CuAg2SbTe4 (I-4, no. 82) | DFT (r2SCAN) | enthalpy of formation -0.07 eV per atom
Al2Ga4O9 (C2/m, no. 12) | r2SCAN+rVV10 | enthalpy of formation -2.55 eV per atom
RbCaH3 (rubidium calcium hydride) (Pm-3m, no. 221) | r2SCAN+rVV10 | enthalpy of formation -0.52 eV per atom
In8Mg4Sr (I4/mmm, no. 139) | DFT (r2SCAN) | enthalpy of formation -0.21 eV per atom
FeCa2O4 (Cmce, no. 64) | r2SCAN+U | enthalpy of formation -2.53 eV per atom
Rh3Ni3MgP4 (P-6m2, no. 187) | DFT (PBEsol) | enthalpy of formation -0.72 eV per atom
CaMgS2 (R-3m) | DFT (r2SCAN) | enthalpy of formation -2.04 eV per atom
alpha-GeTe (R3m) | r2SCAN+D4 | enthalpy of formation -0.04 eV per atom [measured: formation enthalpy = -32.64 kJ/mol (298 K)]
AlCa3Sb3 (Pnma, no. 62) | r2SCAN+rVV10 | enthalpy of formation -1.02 eV per atom
In2SrSe4 (Fddd, no. 70) | r2SCAN+rVV10 | enthalpy of formation -1.21 eV per atom
C49 TiSi2 (Cmcm) | r2SCAN+rVV10 | enthalpy of formation -0.58 eV per atom [measured: TiSi2 (Fddd): formation enthalpy = -0.62 eV/atom (298 K)]
PdZrSi (Pnma, no. 62), NM calculation | DFT (r2SCAN) | enthalpy of formation -1.04 eV per atom
Ag2CaGe2 (I4/mmm, no. 139) | DFT (r2SCAN) | enthalpy of formation -0.32 eV per atom
osarsite (OsAsS) | r2SCAN+rVV10 | enthalpy of formation -0.45 eV per atom
HfMnBr6 (P-31c, no. 163) | r2SCAN+rVV10 | enthalpy of formation -1.45 eV per atom
ThNi2 (Cmmm), no spin | DFT (r2SCAN) | enthalpy of formation -0.37 eV per atom
TiCr3Ge2C2 (P3m1) | DFT (PBEsol) | enthalpy of formation -0.35 eV per atom
MgCd4Te5 (I-4m2) | r2SCAN+rVV10 | enthalpy of formation -0.62 eV per atom
Sr2Sb (I4/mmm) | r2SCAN+rVV10 | enthalpy of formation -1.06 eV per atom
Sn7CdBa8O16 (Cm, no. 8) | r2SCANh | enthalpy of formation -2.15 eV per atom
Ir8Ni7ZnLa16O48 (P-1, no. 2) | r2SCAN+U | enthalpy of formation -2.50 eV per atom
Co2ReTe4 (C2/m) | r2SCAN+rVV10 | enthalpy of formation 0.08 eV per atom
AlVO3 (R-3) | hybrid DFT (HSE06) | enthalpy of formation -2.94 eV per atom
BeFe2V (Fm-3m, no. 225) | DFT (r2SCAN) | enthalpy of formation -0.04 eV per atom